DFT results

We ran HSE06 on delta-UO3 (remark: doubtful) and found that its total-energy difference E − E_P212121 is 15.46 meV per atom. When GeH4 (C2/c) is calculated with RPA@r2SCAN, the total-energy difference E − E_P212121 is 209.3 meV per atom.